Simulation summary

ordered CaMg₁.₅Zn₀.₅ (P6₃/mmc, hexagonal), (10-10) surface, d_slab = 10.6 Å
functional: MACE-MPA-0 (machine-learned potential)
surface energy σ: 0.61 J/m2

F₂HNa (Pnnm, orthorhombic), (001) surface, d_slab = 10.3 Å
functional: r²SCAN
electron affinity: 0.91 eV

BaSiTe3 (P-1)
functional: PBEsol+D3(BJ)
calculated electronic band gap: 1.06 eV

Au₂SSe₃SnSr (P1, triclinic)
functional: PET-MAD-S 1.6 (machine-learned potential)
mean atomic volume: 27.8 Å³ per atom

C40 Si₂Ti (P6₂22, hexagonal)
functional: HISS
density of states within about 0.2 eV of the Fermi energy: 0.307 states/eV per atom

MnFe₂Al intermetallic (I4/mmm, tetragonal), Mg_Mn, 1 in every 8 substituted
functional: PBEsol+DMFT
maximum long-time d-shell magnetic moment in the paramagnetic phase: 2.355 μB
instantaneous d-shell moment (maximum over sites): 2.814 μB

CrGeO₄ (I4₁md, tetragonal)
functional: MACE-MPA-0 (machine-learned potential)
C44: 92.94 GPa
Poisson's ratio from the Hill-averaged bulk and shear moduli: 0.272
vL (polycrystal): 7.820 km/s
polycrystalline transverse sound velocity: 4.373 km/s
θD^el: 674.5 K

AsGa₃NSb (Imm2, orthorhombic), (010) surface, d_slab = 5.9 Å
functional: LDA
electron work function: 4.59 eV

Rh₄CuAl₃ intermetallic (Pmmm, orthorhombic), neutral Cu_Al (14-fold site), simulation box of 32 atoms
functional: r²SCAN
mean outward NN displacement Δr around the defect: 0.000 Å
largest displacement of a host atom: 0.031 Å

ZrIr₂In intermetallic (P4/mmm, tetragonal), Ta_Zr, 1 in every 8 substituted
functional: HSE06
ΔE_sub: 1.42 eV

Cl₆CsI (R-3m, rhombohedral), S_Cl, 1 in every 24 substituted
functional: HSE06
remark: doubtful
calculated largest energy gap near the Fermi level: 1.606 eV

gold antimonide Au₅Sb₃ (Pmm2, orthorhombic)
functional: optB88-vdW
remark: doubtful
density of states within about 0.4 eV of the Fermi energy: 0.334 states/eV per atom

Y₂Ru₃Cu intermetallic (R-3m, rhombohedral), neutral Cu_Ru, 24-atom supercell, elemental reference states
functional: GGA-PBEsol
energy of formation: -0.09 eV

GeSc₄Te₄ (C2/m, monoclinic)
functional: PET-MAD-S 1.6 (machine-learned potential)
bulk modulus B: 45 GPa

FeVO4 (I-4m2), neutral V-on-Fe antisite, 24-atom cell
functional: GGA-PBEsol
remark: doubtful: the moment doesn't fit the electron count, so bands are partly filled on this k-mesh
total spin moment per cell: 4.371 μB
maximum spin magnetic moment on a single atom: 3.355 μB

Y5Ga3 (C2/m), neutral Y vacancy (site 4 of 4), 32-atom cell, Y-rich
functional: r²SCAN
energy of formation: 2.78 eV

TaNbCo intermetallic (Fmmm, orthorhombic), (110) surface, d_slab = 6.4 Å
functional: r²SCAN+rVV10
electron work function: 4.30 eV

Ti₃Sn intermetallic (Pm-3m, cubic), Pb_Sn, 1 in every 8 substituted
functional: HSE06
ΔE_sub: 0.88 eV

gadolinium nickel arsenide GdNi₄As₂ (P4₂/mnm, tetragonal)
functional: SevenNet-l3i5 (machine-learned potential)
remark: without LO-TO splitting
highest Γ-point phonon frequency: 247 cm^-1

magnesium nickel oxide Mg₃NiO₄ (Pm-3m, cubic), Pd_Ni, 1 in every 8 substituted
functional: r²SCAN
total spin moment per cell: 0.000 μB
maximum spin magnetic moment on a single atom: 1.574 μB

marcasite-type N₂Ru, (001) surface, d_slab = 4.0 Å
functional: r²SCAN+SOC
electron work function: 3.67 eV

Br₄Cl₂IrK₂ (C2/m, monoclinic), (110) surface, d_slab = 11.5 Å
functional: MGGAC
ionization potential: 6.65 eV

BaRhIrSn2 (I-4m2), (100) surface, 8.9 Å film
functional: GGA-PBEsol
density of states within about 0.2 eV of the Fermi energy: 0.476 states/eV per atom

Ti₂NbSn intermetallic (Ama2, orthorhombic)
functional: GGA-PBEsol
formation energy: -0.31 eV/atom

AsNb₇P₇Ta (P2, monoclinic), neutral V_Nb (site 5 of 5), 32-atom supercell, elemental reference states
functional: HSE06
remark: doubtful: it includes the strain energy of another functional's geometry
energy of formation: 5.36 eV

Pb₆Se₅Te (C2/m, monoclinic), neutral Se_Pb (site 1 of 2), 36-atom supercell, elemental reference states
functional: HSE06
remark: doubtful: it includes the strain energy of another functional's geometry
energy of formation: 2.73 eV

strontium ruthenium carbide Sr₃RuC₄ (C2/m, monoclinic), (010) surface, d_slab = 5.6 Å
functional: GGA-PBEsol
density of states within about 0.2 eV of the Fermi energy: 0.495 states/eV per atom

Ba₂Sr₃Pd intermetallic (Immm, orthorhombic), (100) surface, d_slab = 11.0 Å
functional: GGA-PBEsol
calculated electronic band gap: 0.00 eV

manganese ruthenium bismuth phosphide MnRuBiP₃ (Pm, monoclinic)
functional: GGA-PBEsol
density of states within about 0.4 eV of the Fermi energy: 0.479 states/eV per atom
formation energy referenced to the P2/m phases of MnRuP₄ and MnRuBi₄: 155.5 meV per atom

AlGa₄P₄Sb (Cm, monoclinic)
functional: ωB97X
calculated electronic band gap: 4.98 eV

NiCu4 (I4/mmm), (101) surface, 7.4 Å film
functional: HSE06
density of states within about 0.2 eV of the Fermi energy: 0.348 states/eV per atom

ordered Ge₀.₅Si₀.₅O₂ (I-4, tetragonal)
functional: HSE06
calculated largest energy gap near the Fermi level: 6.803 eV
calculated energy gap between occupied and unoccupied states: 6.803 eV